Measurements on GeTeSe (β) find a density of 5.2 g/cm³ (phase obtained by shock compression). We ran r²SCAN+rVV10 on GeTeSe (space group I2_12_12_1, orthorhombic) and found that its density is 5.03 g/cm3, its decomposition energy (negative if stable) is 12 meV per atom and its cohesion energy is 3.24 eV/atom.
When Ti6In2H (space group P-3m1, trigonal) is calculated with r²SCAN, the heat of formation is -0.24 eV/atom.